HSE06 gives Si_C near the 4H-SiC(11̄00)/SiO₂ interface (4H-SiC region, 1.9 Å from interface no. 1, 4 Si in the site's first coordination shell) (remark: one site in one model; this method missed its lab check) an ε(+1/0) − E_VBM, 4H-SiC of 0.25 eV, an E_C − ε(+1/0) of 4H-SiC of 2.88 eV, a thermodynamic transition level ε(+1/0) relative to the valence band maximum of amorphous SiO₂ of 2.41 eV and an E_C − E_t (+1/0, a-SiO₂) of 5.07 eV.